Calculated properties

| Compound | Symmetry | Case | Method | Remark | Enthalpy of formation [eV atom⁻¹] | lab value |
|---|---|---|---|---|---|---|
| intermetallic Zr₄CoGa₃ | Pmm2, #25 | - | DFT (PBEsol) | - | -0.56 | - |
| In7GaP5Sb3 | R3m | - | PET-MAD-S 1.6 (machine-learned potential) | - | -0.29 | - |
| intermetallic CoNi₂Pd₃ | R32, #155 | - | r2SCAN meta-GGA | doubtful: it includes the strain energy of another functional's geometry | 0.11 | - |
| Ti4Al3 | P6/mmm | - | OFR2 | doubtful: it includes the strain energy of another functional's geometry | -0.38 | - |
| intermetallic LaRh₂Ga₂ | P4/nmm, #129 | - | r2SCAN meta-GGA | - | -0.89 | - |
| intermetallic NiRu₄ | I4/mmm, #139 | - | PET-OMat-S (machine-learned potential) | - | 0.13 | - |
| SnHg₂GeP₄ | I4̄, #82 | - | HSE06 hybrid DFT | - | -0.01 | - |
| CuH3NBr | P21 | - | MACE-MPA-0+D3(BJ) (machine-learned potential) | - | -0.51 | CuH3NBr (phase not stated): formation enthalpy = -52.3 kcal/mol (single crystal) |
| Ru₂LaGeSi | I4mm, #107 | - | DFT (PBEsol) | - | -0.79 | - |
| digallium pentatelluride | C2/m, #12 | - | MACE-MPA-0 (machine-learned potential) | doubtful: it relaxed to a cell whose proportions differ from the given one's by over 8% | -0.10 | - |
| Cd2HgS2Te | I-4m2 | - | DFT (PBEsol) | - | -0.36 | - |
| calcium aluminum zirconium oxide CaAl₂ZrO₆ | R3, #146 | - | MACE-MPA-0+D3(BJ) (machine-learned potential) | - | -3.32 | - |
| Ba2GeS3 | C2/c | - | DFT (PBEsol) | - | -1.46 | - |
| Cu3SbTe4 | Pmm2 | Amm2 order | r2SCAN meta-GGA | doubtful: it includes the strain energy of another functional's geometry | -0.05 | - |
| Al₃Cu₂CoHfScLi | Pm, #6 | - | BEEF-vdW | - | -0.33 | - |
| AuCeOS | Cmme, #67 | - | mBEEF | doubtful: it includes the strain energy of another functional's geometry | -2.10 | - |